Within r2SCAN on HSE06 geometries, the Ge<sub>Zr</sub>-Ti<sub>Zr</sub> associate in monoclinic ZrO<sub>2</sub> (charge +1, spin 1/2, about C1 symmetry, nucleus: Ge with 5 O at 1.86 to 1.97 Å, part of the defect, 2.82 Å from the atom with the most spin) (remark: a lower, rearranged state exists) is found to have a quadrupole coupling eQVzz/h of ⁷³Ge of -24.1 MHz and a net spin on the atom (in its Voronoi cell) of -0.005 electrons. The P<sub>Ge</sub>-Y<sub>Ge</sub> associate in alpha-quartz GeO<sub>2</sub> (charge +1, spin 1/2, about C1 symmetry, nucleus: Ge with 4 O at 1.71 to 1.77 Å, 4.04 Å from the atom with the most spin) was studied in r2SCAN on HSE06 geometries (remark: a lower, rearranged state exists), where its quadrupole coupling eQVzz/h of ⁷³Ge equals 27.5 MHz and its net spin on the atom (in its Voronoi cell) equals -0.001 electrons. Within HSE06, the Ge<sub>Al</sub>-Zn<sub>Al</sub> associate in wurtzite AlN [P6<sub>3</sub>mc, #186] (charge -1, spin 1/2, about C1 symmetry, nucleus: Ge with 4 N at 1.90 to 2.00 Å, part of the defect and with the most spin) (remark: this charge is never the stable one) is found to have a quadrupole coupling eQVzz/h of ⁷³Ge of 41.9 MHz, a field-gradient asymmetry η of 0.25, a net spin on the atom (in its Voronoi cell) of 0.278 electrons, a net s spin on the atom (in its PAW sphere) of 0.136 electrons, a net p spin on the atom (in its PAW sphere) of 0.046 electrons and a net d spin on the atom (in its PAW sphere) of 0.011 electrons. Within HSE06, Ge on Ga's site next to interstitial N in wurtzite GaN [P63mc] (charge +1, spin 1/2, about C1 symmetry, nucleus: Ge with 4 N at 1.80 to 1.88 Å, part of the defect, 2.66 Å from the atom with the most spin) (remark: the sign means little, as η is near 1) is found to have a quadrupole coupling eQVzz/h of ⁷³Ge of 15.7 MHz and a field-gradient asymmetry η of 0.93.